Calculated properties

BaMgGe [F-43m, no. 216]
functional: DFT-LDA
ΔE_mix vs. Fm-3m Mg2Ge and Fm-3m Ba2Ge: 5.660 meV atom⁻¹

Hg3S2Se [Immm]
functional: vdW-DF3-opt2
electronic DOS in a window of about ±0.2 eV centered on the Fermi energy: 0.482 states/eV per atom